First-principles data

| Crystal | Space group | Case | Method | Remark | Result | measured |
|---|---|---|---|---|---|---|
| O2 Si1 (111) surface | I-43m | terminated by a half-occupied layer of O, with Si$_{2}$O beneath, from the bulk band edges | r2SCAN | - | CBM depth below vacuum 3.05 eV | O2 Si1 (amorphous): electron affinity 0.9 eV (298 K) |
| Al1 Sr2 Te5 Y1 | Cmc2$_{1}$ | Al vacancy | HSE06 | further charges may be stable | (2+/+) level relative to the valence band maximum 0.01 eV; (2+/+) level's depth below the conduction band minimum 1.75 eV; (+/-) level relative to the valence band maximum 0.62 eV; (+/-) level's depth below the conduction band minimum 1.14 eV; (-/3-) level relative to the valence band maximum 1.21 eV; (-/3-) level's depth below the conduction band minimum 0.56 eV | - |
| alpha-Ta$_{2}$C | P-3m1 | dilute Sr substitutional on Ta | r2SCAN | with a chemical potential of -0.64 eV for the replaced atom | solution energy E$_{sol}$ (elemental solute reference) 5.17 eV | - |
| Au1 La1 O1 | P4/nmm | H at an interstitial site, in the growth that favours it most | r²SCAN with HSE06 band edges | The perfect crystal gains by a distortion that a defect or a carrier set off in another calculation, so it is probably unstable at 0 K, and these numbers are for the undistorted form | defect formation energy E^f for a mid-gap Fermi level 0.74 eV | - |
| Mg2 N3 V1 | Cmc2$_{1}$ | Mo substitutional on vanadium | r²SCAN with HSE06 band edges | further charges may be stable | number of singly occupied orbitals in the +1 charge state 0.00; number of singly occupied orbitals in the 0 charge state 1 | - |
| rhombohedral K$_{2}$LiAlF$_{6}$ (01-12) surface | R-3m | K-terminated, with F beneath, from the bulk band edges | HSE06 | - | CBM depth below vacuum -1.38 eV | - |
| O4 Sc2 Zn1 | Fd-3m | Li substitutional on Zn | r²SCAN with HSE06 band edges | - | (0/-) level relative to the valence band maximum 0.44 eV; (0/-) level's depth below the conduction band minimum 4.44 eV | - |
| Ni5 Pt2 (001) surface | C2/m | Ni-terminated, with Ni and Pt beneath | r2SCAN | - | mean tensile surface stress (τ$_{11}$ + τ$_{22}$)/2 1.2 N/m | - |
| In1 Te1 | R3m | O substitutional on Te, site 3a at 0 0 0.28, in the growth that favours it most | r²SCAN+rVV10 with HSE06 band edges | - | defect formation energy E^f for a mid-gap Fermi level 1.20 eV | - |
| Bi1 O8 P2 Y1 | I-4m2 | O interstitial | r²SCAN with HSE06 band edges | - | number of singly occupied orbitals in the +1 charge state 1; number of singly occupied orbitals in the 0 charge state 0.00; number of singly occupied orbitals in the -2 charge state 0.00 | - |
| zincblende ZnSe | - | Zr substitutional on Zn | HSE06 | further charges may be stable | zero-phonon transition energy for hole capture by the q = +1 defect 1.35 eV; reorganization energy for hole capture by the q = +1 defect 0.34 eV; mean energy of the phonons coupled to hole capture by a centre of charge +1 25 meV; Huang–Rhys factor (lower bound) for hole capture in the +1 charge state 13.7; classical nonradiative hole-trapping barrier (defect charge +1 before capture) 0.74 eV; E$_{em}$ (radiative h⁺ capture, initial charge +1) 1.01 eV | - |
| Cr1 Ge1 Nb1 | P-62m | dilute limit of Ru doping | r2SCAN | it replaces Cr; with a chemical potential of 0.0 eV for the replaced atom | solution energy E$_{sol}$ (elemental solute reference) -0.31 eV | - |
| hexagonal Ga$_{2}$S$_{3}$ | - | O substitutional on S, site 6a at 0.01 0.67 0.71, in the growth that favours it most | r²SCAN with HSE06 band edges | - | defect formation energy E^f for a mid-gap Fermi level 0.52 eV | - |
| β-Ga$_{2}$O$_{3}$ | - | F interstitial migration, singly negative | r2SCAN | - | [0 1 0] migration barrier 0.54 eV; (0 0 1) in-plane migration barrier (upper bound) 1.39 eV; upper bound on the 3D migration barrier 1.59 eV | - |
| Ba$_{5}$V$_{1.25}$Cr$_{3.75}$O$_{14}$ | C2/m | random solid solution | r²SCAN+U | The cell didn't keep the structure that is given, since the atoms of one kind of site moved 0.09 Å together, so its values are those of a distorted form | energy of mixing -26.6 meV atom⁻¹; interaction parameter Ω -0.680 eV per shared site; mass per unit volume 5.65 g/cm^3; relative volume of mixing ΔV$_{mix}$/V$_{Vegard}$ 0.3 % | - |
| chalcopyrite ZnSiP$_{2}$ | - | Tm substitutional on Zn | r²SCAN with HSE06 band edges | 4f levels left out | (+/0) level relative to the valence band maximum 1.89 eV; (+/0) level's depth below the conduction band minimum 0.10 eV | - |